DFT results

compound, symmetry, system, method, remark, result, expt.
C14 Laves phase ScTc2, -, "(10-10) surface, film 13.5 angstroms in thickness", r2SCAN+SOC, -, work function Φ 3.67 eV, -
Al4Ni3Ag, P-4m2, -, PBEsol, -, mean atomic volume 13.2 Å3/atom, -
delafossite PtCoO2, -, "manganese substituting for platinum, 1/7 substitution", MS1, -, "near-Fermi-level density of states (DOS, window half-width ≈ 0.4 eV) 0.173 states/eV per atom; spin polarization around the Fermi energy 12.17 %; net spin magnetisation per cell 4.09 μB; maximum local spin moment 3.912 μB", -
Ca3Ni2Ga3, C2/m, "(010) surface, film 10.2 angstroms in thickness", r2SCAN, doubtful, "near-Fermi-level density of states (DOS, window half-width ≈ 0.2 eV) 0.485 states/eV per atom", -
Ba2LaTaO6, C2/m, "As substituting for O (4-fold site), 1 in 24", r2SCAN0, -, calculated highest occupied to lowest unoccupied eigenvalue gap 2.862 eV; net spin magnetisation per cell 1 μB; maximum local spin moment 0.344 μB, -
cinnabar-type HgSe, -, "platinum substituting for mercury, 1/12 substitution", r2SCAN+rVV10, -, calculated max. energy gap near E_F 0.495 eV; calculated highest occupied to lowest unoccupied eigenvalue gap 0.495 eV, undoped HgSe (F-43m): band gap = 0.0 eV (zero-gap material)
Ti5RuAlC3, R3m, -, r2SCAN+rVV10, -, "near-Fermi-level density of states (DOS, window half-width ≈ 0.4 eV) 0.440 states/eV per atom", -
YGa4, Imma, "(100) surface, film 6.6 angstroms in thickness", PBEsol, -, specific surface energy 0.97 J/m^2, -
Ag7Al, P-1, "neutral vacant silver site (site 4 of 4), in the silver-rich limit, using a cell of 24 atoms", PET-OMAD-S (machine-learned potential), -, E_form 0.89 eV, -
CoNi3, P4/mmm, -, MEAM (force field), -, c44 126.7 GPa; Poisson's ratio (Hill) 0.294; polycrystalline P-wave velocity 6.031 km/s; polycrystalline transverse sound velocity 3.258 km/s; Debye temperature from elastic constants 487.3 K, -
BaMg2Ge2, I4/mmm, "(100) surface, film 6.9 angstroms in thickness", r2SCAN, -, "near-Fermi-level density of states (DOS, window half-width ≈ 0.2 eV) 0.487 states/eV per atom", -
Mn5Ni, P-62m, -, EV93, -, "near-Fermi-level density of states (DOS, window half-width ≈ 0.4 eV) 1.277 states/eV per atom", -
TiV2, Fd-3m, "tantalum substituting for titanium, 1/8 substitution", r2SCAN, -, ΔE_sub -0.65 eV, -
Si, P21/m, -, HSE06, -, calculated max. energy gap near E_F 1.356 eV; calculated highest occupied to lowest unoccupied eigenvalue gap 1.356 eV, "Si (crystalline, Fd-3m): band gap = 1.1 eV"
Zr2Ti4NbN7, Immm, -, r2SCAN+rVV10, doubtful: it includes the strain energy of another functional's geometry, ΔH_f -1.87 eV/atom, -
Al7P5As2, Cm, "cadmium substituting for aluminum (site 6 of 7), 1/21 substitution", HSE06, -, calculated max. energy gap near E_F 2.041 eV; calculated highest occupied to lowest unoccupied eigenvalue gap 0.000 eV, -
Zr4N3, C2/m, -, r2SCAN+SOC, -, "near-Fermi-level density of states (DOS, window half-width ≈ 0.4 eV) 0.364 states/eV per atom", -
Ir8Al7Co, I4/mmm, short dopant–dopant distance, r2SCAN, -, shortest Co···Co pair distance d_min 2.965 angstrom, -
Au7Ag6, R-3m, "lead substituting for silver (16-fold site), 1/24 substitution", rMS-RPBEl, doubtful: it includes the strain energy of another functional's geometry, ΔE_sub 0.03 eV, -
Rh7Co, Fm-3m, -, r2SCAN, not the ground state, "near-Fermi-level density of states (DOS, window half-width ≈ 0.4 eV) 1.129 states/eV per atom; spin polarization around the Fermi energy -6.23 %; maximum local spin moment 2.329 μB", -
CaLa4N4, I4/m, "(001) surface, film 7.9 angstroms in thickness", AM05, -, "near-Fermi-level density of states (DOS, window half-width ≈ 0.2 eV) 0.660 states/eV per atom", -
AuGaS2, Cc, "tin substituting for gallium, 1/8 substitution", PBEsol, -, net spin magnetisation per cell 0.997 μB; maximum local spin moment 0.160 μB, -
Ni2AgSn4, R-3m, "(0001) surface, 8.8 Å film", PBEsol, -, specific surface energy 0.94 J/m^2, -
MnPd4Al5, P4/mmm, "(101) surface, film 11.8 angstroms in thickness", PBEsol+DMFT, -, largest local d moment surviving at long times in the paramagnet 2.889 μB; instantaneous d-shell moment (maximum over sites) 3.175 μB, -